First-principles data

- TiN [Fm3̄m, No. 225], N-site Ir, rich limits set by the pure elements or spontaneous vacancies, ignoring other compounds: RPBE on r2SCAN geometries (remark: not checked against measurements) solution energy (Ti-rich, Ir from bulk Ir) 4.79 eV, solution energy (N-rich, Ir from bulk Ir) 6.55 eV